DFT results

Q: What does perturbation theory (r2SCAN) give for γ-In2Se3 (P61)?
A: The electronic permittivity, as AMSET was given it is 6.8.

Q: What does perturbation theory (r2SCAN) give for MgNb$_2$Co$_3$Sb$_3$ (Imm2, no. 44) (temperature: 600, bands: hse06, carriers: holes, doping: 19)?
A: The electronic permittivity, as AMSET was given it is 18.9.

Q: What does perturbation theory (r2SCAN) give for Mg$_3$Cd$_5$Se$_{16}$ (P1, no. 1) (temperature: 600, bands: hse06, carriers: holes, doping: 19)?
A: The electronic permittivity, as AMSET was given it is 7.9.

Q: What does perturbation theory (r2SCAN) give for CdTe$_2$ (Pnnm, no. 58) (temperature: 600, bands: hse06, carriers: holes, doping: 19)?
A: The electronic permittivity, as AMSET was given it is 12.9.

Q: What does perturbation theory (r2SCAN) give for kawazulite (Bi$_2$Te$_2$Se) (temperature: 600, bands: hse06, carriers: holes, doping: 19)?
A: The electronic permittivity, as AMSET was given it is 19.8.

Q: What does perturbation theory (r2SCAN) give for Ag$_2$InGaTe$_2$Se$_2$ (Pc, no. 7)?
A: The electronic permittivity, as AMSET was given it is 8.3.

Task: estimate the perturbation theory (r2SCAN) result for wurtzite beryllium telluride (temperature: 900, bands: hse06, carriers: electrons, doping: 19).
Answer: electronic permittivity, as AMSET was given it 6.8

Task: estimate the perturbation theory (r2SCAN) result for TlRh5S8 (C2/m) (temperature: 600, bands: hse06, carriers: holes, doping: 19).
Answer: electronic permittivity, as AMSET was given it 18.2

Q: What does perturbation theory (r2SCAN) give for AlSiP3 (Pnma) (temperature: 600, bands: hse06, carriers: electrons, doping: 19)?
A: The electronic permittivity, as AMSET was given it is 12.0.

Task: estimate the perturbation theory (r2SCAN) result for Ba$_2$AuP (Fm$\bar{3}$m, no. 225) (temperature: 600, bands: hse06, carriers: electrons, doping: 19).
Answer: electronic permittivity, as AMSET was given it 14.9

Q: What does perturbation theory (r2SCAN) give for barium diselenide (C2/c, no. 15) (temperature: 600, bands: hse06, carriers: electrons, doping: 19)?
A: The electronic permittivity, as AMSET was given it is 6.7.

Q: What does perturbation theory (r2SCAN) give for Pd$_3$As$_2$Se$_4$ (C2/c, no. 15) (temperature: 600, bands: hse06, carriers: electrons, doping: 19)?
A: The electronic permittivity, as AMSET was given it is 16.3.

Q: What does perturbation theory (r2SCAN) give for Cd8Te7Se (F-43m)?
A: The electronic permittivity, as AMSET was given it is 7.4.

Q: What does perturbation theory (r2SCAN) give for Sn2TeSe (P21/m) (temperature: 900, bands: hse06, carriers: electrons, doping: 19)?
A: The electronic permittivity, as AMSET was given it is 18.2.

Q: What does perturbation theory (r2SCAN) give for Si2Te3 (C2/m) (temperature: 900, bands: hse06, carriers: electrons, doping: 19)?
A: The electronic permittivity, as AMSET was given it is 6.3.

Task: estimate the perturbation theory (r2SCAN) result for BaCa$_4$Se$_5$ (R$\bar{3}$m, no. 166) (temperature: 300, bands: hse06, carriers: holes, doping: 19).
Answer: electronic permittivity, as AMSET was given it 5.1

Q: What does perturbation theory (r2SCAN) give for In$_4$Se$_2$S (Pnnm, no. 58) (temperature: 300, bands: hse06, carriers: electrons, doping: 19)?
A: The electronic permittivity, as AMSET was given it is 12.3.

Q: What does perturbation theory (r2SCAN+U) give for Ni$_2$In$_2$O$_7$ (Fd$\bar{3}$m, no. 227) (temperature: 900, bands: hse06, carriers: electrons, doping: 19)?
A: The electronic permittivity, as AMSET was given it is 10.1.

Task: estimate the perturbation theory (r2SCAN) result for CdAs4 (P41212) (temperature: 300, bands: hse06, carriers: holes, doping: 19).
Answer: electronic permittivity, as AMSET was given it 15.0

Task: estimate the perturbation theory (r2SCAN) result for Ag2PdO2 (Immm) (temperature: 300, bands: hse06, carriers: electrons, doping: 19).
Answer: electronic permittivity, as AMSET was given it 10.1

Task: estimate the perturbation theory (r2SCAN) result for PbSn$_3$Se$_4$ (P2$_1$/m, no. 11) (temperature: 900, bands: hse06, carriers: electrons, doping: 19).
Answer: electronic permittivity, as AMSET was given it 15.0

Q: What does perturbation theory (r2SCAN) give for Mg$_2$HgCdSe$_4$ (I$\bar{4}$2m, no. 121)?
A: The electronic permittivity, as AMSET was given it is 5.8.

Q: What does perturbation theory (r2SCAN) give for gallium phosphide (Pnnm, no. 58) (temperature: 300, bands: hse06, carriers: holes, doping: 19)?
A: The electronic permittivity, as AMSET was given it is 9.1.

Task: estimate the perturbation theory (r2SCAN) result for Se$_8$S (C2, no. 5).
Answer: electronic permittivity, as AMSET was given it 9.8

Q: What does perturbation theory (r2SCAN) give for boron nitride (P6$_3$/mmc, no. 194) (temperature: 300, bands: hse06, carriers: holes, doping: 19)?
A: The electronic permittivity, as AMSET was given it is 3.7.

Task: estimate the perturbation theory (r2SCAN) result for SrCaPbSe$_3$ (I4mm, no. 107) (temperature: 600, bands: hse06, carriers: electrons, doping: 19).
Answer: electronic permittivity, as AMSET was given it 7.9

Task: estimate the perturbation theory (r2SCAN) result for Y$_2$Bi$_2$O$_7$ (P2$_1$, no. 4).
Answer: electronic permittivity, as AMSET was given it 5.1

Task: estimate the perturbation theory (r2SCAN) result for LiTl$_2$ZnScTe$_4$ (R3m, no. 160) (temperature: 600, bands: hse06, carriers: holes, doping: 19).
Answer: electronic permittivity, as AMSET was given it 9.4

Q: What does perturbation theory (r2SCAN) give for Cu$_6$HgTi$_2$Se$_8$ (P$\bar{4}$m2, no. 115) (temperature: 300, bands: hse06, carriers: electrons, doping: 19)?
A: The electronic permittivity, as AMSET was given it is 8.6.

Q: What does perturbation theory (r2SCAN) give for Ag$_2$GeTe$_3$ (Cmc2$_1$, no. 36) (temperature: 600, bands: hse06, carriers: holes, doping: 19)?
A: The electronic permittivity, as AMSET was given it is 13.6.

Task: estimate the perturbation theory (r2SCAN) result for ilmenite-type CuVO$_3$ (R$\bar{3}$, no. 148).
Answer: electronic permittivity, as AMSET was given it 17.6

Q: What does perturbation theory (r2SCAN) give for YRhTe (F$\bar{4}$3m, no. 216) (temperature: 600, bands: hse06, carriers: holes, doping: 19)?
A: The electronic permittivity, as AMSET was given it is 14.8.